* TiWNi6 in P-6m2, (0001) surface: RPBE RPBE ΔE_ads(*H) -0.61 eV